Simulation summary

monoclinic In$_2$TeS$_4$ (C2/m), -0.75% equibiaxial strain in (001) | RS-DDH | theoretical lowest direct bandgap: 2.117 eV